Crystal & Symmetry & Method & Result \\
\hline
Ni$_8$As$_2$P & C2/m & r2SCAN meta-GGA & Ni 3d electron count per atom (filled states) 8.9; occupied Ni 3d band center relative to the Fermi level -2.05 eV; As 4s electron count per atom (filled states) 1.6; occupied As 4s band center relative to the Fermi level -12.94 eV; As 4p electron count per atom (filled states) 3.8; occupied As 4p band center relative to the Fermi level -5.58 eV \\
silver palladium fluoride AgPd$_2$F$_5$ & C2/m & r2SCAN meta-GGA & Ag 4d electron count per atom (filled states) 9.9; barycentre of the filled part of the Ag 4d band referenced to the valence band edge E$_v$ -2.29 eV; Pd 4d electron count per atom (filled states) 8.4; barycentre of the filled part of the Pd 4d band referenced to the valence band edge E$_v$ -2.65 eV; F 2p electron count per atom (filled states) 5.6; barycentre of the filled part of the F 2p band referenced to the valence band edge E$_v$ -5.27 eV \\